We ran revTPSS on Ba2RuRhGe2 (space group P-4m2) and found that its calculated energy band gap is 0.00 eV. When VMo2AlC2 (space group #194) is calculated with SevenNet-0 (machine-learned potential) (remark: without LO-TO splitting), the maximum zone-center phonon frequency (no LO-TO splitting) is 627 1/cm. We ran SevenNet-l3i5 (machine-learned potential) on Ba2Al3Ag (space group R-3m) and found that its bulk modulus B0 is 42 GPa. When Na2SnZrSeS3 (space group #6) is calculated with SevenNet-l3i5 (machine-learned potential), the speed of sound (shear waves, polycrystal) is 2.081 km/s and the Debye temperature from elastic constants is 240.0 K. When Cd2HgZnSeS3 (space group #25) is calculated with PBEsol, the hole effective mass (harmonic mean over directions) is 0.181 mₑ, the Voigt–Reuss–Hill shear modulus is 19.49 GPa, the isotropic Young's modulus in the Voigt–Reuss–Hill (VRH) scheme is 52.92 GPa, the ω_max(Γ) of the simulation cell is 298.1 1/cm, the Cd2HgZnSe4–Cd2HgZnS4 mixing energy (Pmm2 endmembers as reference) is 5.766 meV per atom and the Poisson's ratio (Voigt–Reuss–Hill average) is 0.358. When ScAgCuZn (space group #216) is calculated with HSEsol, the bulk modulus B0 is 103 GPa. We ran BEEF-vdW on TiAl3 (space group #47) and found that its min. optical phonon freq. at Γ (imag. as negative) is 108.5 1/cm. When Nb3V3Al2 (space group #107) is calculated with LDA, the atomic volume is 15.0 Å³/atom.